First-principles data

With r2SCAN, we obtain for the Mg2ThGe2 (001) surface (space group P4/mmm, #123) a surface energy of 1.03 J m-2.
Calculations on the (112) surface of LiSn3 (space group I4/mmm) with r2SCAN+rVV10 yield a surface energy of 0.47 J m-2.
With r2SCAN, we obtain for the FeSi31 (111) surface (space group I-43m, #217) (non-spin-polarized) (remark: may be polar) a surface energy of 1.59 J m-2.
Calculations on the antiperovskite SnBa3O (211) surface (space group Pm-3m, #221) with r2SCAN+rVV10 yield a surface energy of 0.71 J m-2.
With r2SCAN+rVV10, we obtain for the Ni (111) surface (space group Fm-3m, #225) a surface energy of 2.46 J m-2. In the lab, Ni (Fm-3m) shows a mean surface energy of 1.82 J/m².
With r2SCAN, we obtain for the (110) surface of Zn16AsS15 (space group I-43m) a surface energy of 0.53 J m-2.
With r2SCAN+rVV10, we obtain for the In3Zr (001) surface (space group I4/mmm, #139) a surface energy of 1.38 J m-2.
With r2SCAN+rVV10, we obtain for the Al2RhLi (111) surface (space group Fm-3m, #225) a surface energy of 1.55 J m-2.
With r2SCAN+rVV10, we obtain for the (001) surface of LaRhSn2 (space group Cmcm) a surface energy of 1.17 J m-2.
Calculations on the AuBa2O2Br (10-17) surface (space group R-3m, #166) with r2SCAN+rVV10 yield a surface energy of 0.54 J m-2.
With r2SCAN+rVV10, we obtain for the In2RhBa (041) surface (space group Cmcm, #63) a surface energy of 0.93 J m-2.
With r2SCAN+rVV10, we obtain for the (001) surface of D022 TiAl3 (space group I4/mmm) a surface energy of 2.13 J m-2.
With r2SCAN, we obtain for the (110) surface of Zn16OS15 (space group I-43m) a surface energy of 0.54 J m-2.
With r2SCAN+rVV10, we obtain for the Co2CaGe2 (001) surface (space group I4/mmm, #139) (non-spin-polarized) a surface energy of 1.40 J m-2.
With r2SCAN+rVV10, we obtain for the (110) surface of orthorhombic OsB2 (space group Pmmn) a surface energy of 2.46 J m-2.
Calculations on the AlHfAu2 (331) surface (space group Fm-3m, #225) with r2SCAN+rVV10 (remark: perhaps lowered by a distortion) yield a surface energy of 1.56 J m-2.